Calculated properties

According to r2SCAN, BaB2C2 (space group P4/mbm) has a density of 4.57 g/cm3, a cohesive energy per atom of 6.23 eV per atom and a DOS at EF of 0.043 per eV per atom.